First-principles data

Formula	Symmetry	Case	Method	Remark	Result
Ga₂PdSc₃	P4/mmm	-	GGA-PBEsol	without LO-TO splitting	top zone-centre optical mode 255 1/cm
W₂S₃Te	-	Se dopant on a S site (site 2 of 3) in a sheet, 4.17% Se substitution	HSE06 hybrid DFT	doubtful	IP 6.24 eV
Sn₃TaS₈	C2/m	atomically thin sheet, 2 monolayers	rVV10	-	calculated E_gap 0.00 eV
NiAuSn3	P21/c	-	GGA-PBEsol	-	average DOS within approximately ±0.4 eV of the Fermi level 0.440 states/eV per atom; VRH shear modulus G 23.72 GPa; E_Hill 65.24 GPa; Poisson's ratio (Hill) 0.376; aggregate compressional wave velocity VP 3.445 km/s; vt (polycrystal) 1.538 km/s
Pb₃MgS₄	R3̄m	-	r2SCAN meta-GGA	-	ΔEf -0.87 eV/atom
Zn₁₁RhLa	P1̄	-	HSE06 hybrid DFT	-	average DOS within approximately ±0.4 eV of the Fermi level 0.295 states/eV per atom
SnW₂Te₄Se₂	-	atomically thin sheet	GGA-PBEsol	doubtful	average DOS within approximately ±0.4 eV of the Fermi level 0.450 states/eV per atom
Pd2InGa	P63/mmc	-	PET-OMAD-S (machine-learned potential)	-	C44 51.32 GPa; Poisson's ratio (Hill) 0.343; aggregate compressional wave velocity VP 4.355 km/s; vt (polycrystal) 2.130 km/s; Debye temperature from elastic wave velocities 278.3 K
ZnCrSF₅	P1	Al dopant on a Zn site (4-fold site), substitution level 1/4	DD-r2SCANH	-	calculated widest DOS gap near the Fermi level EF 3.692 eV; calculated occupied-unoccupied gap 3.692 eV; net spin magnetization integrated over the cell 11 Bohr magnetons; highest spin magnetic moment among all atomic sites 2.593 Bohr magnetons
Ir₄YMg	F4̄3m	-	GGA-PBEsol	-	average DOS within approximately ±0.4 eV of the Fermi level 0.802 states/eV per atom
Ru₂BiLaO₆	R3	-	optB86b-vdW	-	average DOS within approximately ±0.4 eV of the Fermi level 0.749 states/eV per atom
CuNi(001) surface	C2/m	film 12.7 angstroms in thickness	GGA-PBEsol	-	specific surface energy 2.16 J/m2